Calculated properties

Bi3ScS6 in R-3 by r2SCAN + spin-orbit coupling (remark: The undoped crystal's own electrons and holes change the coefficient by 10 μV/K or more up to 10¹⁸ per cm³ at 900 K, and the second set's often at heavier doping and lower temperature too. Those values hang on the gap, and on giving electrons and holes the same relaxation time. r2SCAN usually makes a gap too narrow. HSE06 gives these bands a gap of 1.78 eV) -> undoped conductivity over relaxation time (900 K) 0.0016 ×10¹⁸ per Ω m s
ordered MoTe1.5Se0.5 in P3m1 by r2SCAN + spin-orbit coupling (remark: The undoped crystal's own electrons and holes change the coefficient by 10 μV/K or more up to 10¹⁸ per cm³ at 600 K and up to 10¹⁹ at 900 K, and the second set's often at heavier doping and lower temperature too. Those values, of which some even have their sign reversed, hang on the gap, and on giving electrons and holes the same relaxation time. r2SCAN usually makes a gap too narrow. HSE06 gives these bands a gap of 0.94 eV) -> undoped conductivity over relaxation time (300 K) 1e-05 ×10¹⁸ per Ω m s, undoped conductivity over relaxation time (600 K) 0.015 ×10¹⁸ per Ω m s, undoped conductivity over relaxation time (900 K) 0.22 ×10¹⁸ per Ω m s
InMo3Te3 in P63/m by r2SCAN + spin-orbit coupling (remark: The undoped crystal's own electrons and holes change the coefficient by 10 μV/K or more up to 10²⁰ per cm³ at 300 K, up to 10²⁰ at 600 K and up to 10²⁰ at 900 K, and the second set's often at heavier doping and lower temperature too. Those values, of which some even have their sign reversed, hang on the overlap, and on giving electrons and holes the same relaxation time. r2SCAN can close a real gap) -> undoped conductivity over relaxation time (a, 300 K) 1.2 ×10¹⁸ per Ω m s, undoped conductivity over relaxation time (a, 600 K) 1.2 ×10¹⁸ per Ω m s, undoped conductivity over relaxation time (a, 900 K) 1.2 ×10¹⁸ per Ω m s, undoped conductivity over relaxation time (c, 300 K) 140 ×10¹⁸ per Ω m s, undoped conductivity over relaxation time (c, 600 K) 150 ×10¹⁸ per Ω m s, undoped conductivity over relaxation time (c, 900 K) 150 ×10¹⁸ per Ω m s
Sc2SnTe4 in C2/m by HSE06 + spin-orbit coupling -> undoped conductivity over relaxation time (300 K) 0.0085 ×10¹⁸ per Ω m s, undoped conductivity over relaxation time (600 K) 0.33 ×10¹⁸ per Ω m s, undoped conductivity over relaxation time (900 K) 1.5 ×10¹⁸ per Ω m s
Sb2OSe2 in C2/m by r2SCAN + spin-orbit coupling (remark: The undoped crystal's own electrons and holes change the coefficient by 10 μV/K or more up to 10¹⁹ per cm³ at 900 K, and the second set's often at heavier doping and lower temperature too. Those values, of which some even have their sign reversed, hang on the gap, and on giving electrons and holes the same relaxation time. r2SCAN usually makes a gap too narrow. HSE06 gives these bands a gap of 1.35 eV) -> undoped conductivity over relaxation time (best conducting, 600 K) 0.0021 ×10¹⁸ per Ω m s, undoped conductivity over relaxation time (best conducting, 900 K) 0.11 ×10¹⁸ per Ω m s, undoped conductivity over relaxation time (second, 600 K) 0.00025 ×10¹⁸ per Ω m s, undoped conductivity over relaxation time (second, 900 K) 0.012 ×10¹⁸ per Ω m s, undoped conductivity over relaxation time (third, 600 K) 0.00025 ×10¹⁸ per Ω m s, undoped conductivity over relaxation time (third, 900 K) 0.0096 ×10¹⁸ per Ω m s
TiCoAs in Pnma by r2SCAN + spin-orbit coupling (remark: The undoped crystal's own electrons and holes change the coefficient by 10 μV/K or more up to 10²¹ per cm³ at 300 K, up to 10²¹ at 600 K and up to 10²¹ at 900 K, and the second set's often at heavier doping and lower temperature too. Those values, of which some even have their sign reversed, hang on the overlap, and on giving electrons and holes the same relaxation time. r2SCAN can close a real gap. HSE06 gives these bands no gap) -> undoped conductivity over relaxation time (300 K) 18 ×10¹⁸ per Ω m s, undoped conductivity over relaxation time (600 K) 25 ×10¹⁸ per Ω m s, undoped conductivity over relaxation time (900 K) 32 ×10¹⁸ per Ω m s
Cu2Te2Se5 in C2/m by r2SCAN + spin-orbit coupling (remark: The undoped crystal's own electrons and holes change the coefficient by 10 μV/K or more up to 10²¹ per cm³ at 300 K, up to 10²¹ at 600 K and up to 10²¹ at 900 K, and the second set's often at heavier doping and lower temperature too. Those values hang on the overlap, and on giving electrons and holes the same relaxation time. r2SCAN can close a real gap) -> undoped conductivity over relaxation time (third, 300 K) 8.4 ×10¹⁸ per Ω m s, undoped conductivity over relaxation time (third, 600 K) 12 ×10¹⁸ per Ω m s, undoped conductivity over relaxation time (third, 900 K) 15 ×10¹⁸ per Ω m s
pyrargyrite (Ag3SbS3) in R3c by r2SCAN + spin-orbit coupling -> undoped conductivity over relaxation time (600 K) 0.00010 ×10¹⁸ per Ω m s, undoped conductivity over relaxation time (900 K) 0.0070 ×10¹⁸ per Ω m s
alpha-LaS2 in P21/c by r2SCAN + spin-orbit coupling (remark: The undoped crystal's own electrons and holes change the coefficient by 10 μV/K or more up to 10¹⁸ per cm³ at 900 K, and the second set's often at heavier doping and lower temperature too. Those values hang on the gap, and on giving electrons and holes the same relaxation time. r2SCAN usually makes a gap too narrow. HSE06 gives these bands a gap of 1.33 eV) -> undoped conductivity over relaxation time (best conducting, 600 K) 0.0012 ×10¹⁸ per Ω m s, undoped conductivity over relaxation time (best conducting, 900 K) 0.043 ×10¹⁸ per Ω m s, undoped conductivity over relaxation time (second, 600 K) 0.00093 ×10¹⁸ per Ω m s, undoped conductivity over relaxation time (second, 900 K) 0.034 ×10¹⁸ per Ω m s, undoped conductivity over relaxation time (third, 600 K) 0.00035 ×10¹⁸ per Ω m s, undoped conductivity over relaxation time (third, 900 K) 0.012 ×10¹⁸ per Ω m s
FeSi4P4 in P1 by HSE06 + spin-orbit coupling -> undoped conductivity over relaxation time (best conducting, 900 K) 0.00026 ×10¹⁸ per Ω m s, undoped conductivity over relaxation time (second, 900 K) 0.00012 ×10¹⁸ per Ω m s, undoped conductivity over relaxation time (third, 900 K) 7.7e-05 ×10¹⁸ per Ω m s
CuGeAsS in R3m by HSE06 + spin-orbit coupling -> undoped conductivity over relaxation time (300 K) 0.00081 ×10¹⁸ per Ω m s, undoped conductivity over relaxation time (600 K) 0.10 ×10¹⁸ per Ω m s, undoped conductivity over relaxation time (900 K) 0.73 ×10¹⁸ per Ω m s
Cu2HgSnTe3S in Cm by r2SCAN + spin-orbit coupling (remark: The undoped crystal's own electrons and holes change the coefficient by 10 μV/K or more up to 10²⁰ per cm³ at 300 K, up to 10²⁰ at 600 K and up to 10²⁰ at 900 K, and the second set's often at heavier doping and lower temperature too. Those values, of which some even have their sign reversed, hang on the overlap, and on giving electrons and holes the same relaxation time. r2SCAN can close a real gap. HSE06 gives these bands a gap of 0.25 eV) -> undoped conductivity over relaxation time (300 K) 4.5 ×10¹⁸ per Ω m s, undoped conductivity over relaxation time (600 K) 6.1 ×10¹⁸ per Ω m s, undoped conductivity over relaxation time (900 K) 8.9 ×10¹⁸ per Ω m s
Na2PdSe2 in Cmc21 by r2SCAN + spin-orbit coupling (remark: The undoped crystal's own electrons and holes change the coefficient by 10 μV/K or more up to 10¹⁹ per cm³ at 900 K, and the second set's often at heavier doping and lower temperature too. Those values, of which some even have their sign reversed, hang on the gap, and on giving electrons and holes the same relaxation time. r2SCAN usually makes a gap too narrow. HSE06 gives these bands a gap of 1.54 eV) -> undoped conductivity over relaxation time (600 K) 0.0021 ×10¹⁸ per Ω m s, undoped conductivity over relaxation time (900 K) 0.074 ×10¹⁸ per Ω m s
NaPt3O4 in Pm-3n by r2SCAN + spin-orbit coupling (remark: The undoped crystal's own electrons and holes change the coefficient by 10 μV/K or more up to 10²¹ per cm³ at 300 K, up to 10²¹ at 600 K and up to 10²¹ at 900 K, and the second set's often at heavier doping and lower temperature too. Those values hang on the overlap, and on giving electrons and holes the same relaxation time. r2SCAN can close a real gap) -> undoped conductivity over relaxation time (300 K) 330 ×10¹⁸ per Ω m s, undoped conductivity over relaxation time (600 K) 320 ×10¹⁸ per Ω m s, undoped conductivity over relaxation time (900 K) 320 ×10¹⁸ per Ω m s
alpha-RhBi2 by r2SCAN + spin-orbit coupling (remark: The undoped crystal's own electrons and holes change the coefficient by 10 μV/K or more up to 10²⁰ per cm³ at 300 K, up to 10²¹ at 600 K and up to 10²¹ at 900 K, and the second set's often at heavier doping and lower temperature too. Those values, of which some even have their sign reversed, hang on the overlap, and on giving electrons and holes the same relaxation time. HSE06 gives these bands no gap) -> undoped conductivity over relaxation time (300 K) 18 ×10¹⁸ per Ω m s, undoped conductivity over relaxation time (600 K) 28 ×10¹⁸ per Ω m s, undoped conductivity over relaxation time (900 K) 40 ×10¹⁸ per Ω m s
AuGaO2 in R-3m by r2SCAN + spin-orbit coupling (remark: The undoped crystal's own electrons and holes change the coefficient by 10 μV/K or more up to 10¹⁸ per cm³ at 300 K, up to 10²⁰ at 600 K and up to 10²⁰ at 900 K, and the second set's often at heavier doping and lower temperature too. Those values hang on the gap, and on giving electrons and holes the same relaxation time. r2SCAN usually makes a gap too narrow. HSE06 gives these bands a gap of 0.94 eV) -> undoped conductivity over relaxation time (a, 300 K) 0.081 ×10¹⁸ per Ω m s, undoped conductivity over relaxation time (a, 600 K) 1.2 ×10¹⁸ per Ω m s, undoped conductivity over relaxation time (a, 900 K) 3.8 ×10¹⁸ per Ω m s, undoped conductivity over relaxation time (c, 300 K) 0.066 ×10¹⁸ per Ω m s, undoped conductivity over relaxation time (c, 600 K) 1.1 ×10¹⁸ per Ω m s, undoped conductivity over relaxation time (c, 900 K) 3.7 ×10¹⁸ per Ω m s